- Ba-Ag-Sn-Pb compound Ba<sub>2</sub>Ag<sub>6</sub>SnPb in Amm2: r²SCAN avg. distance from Pb to its 5 NNs 2.868 Å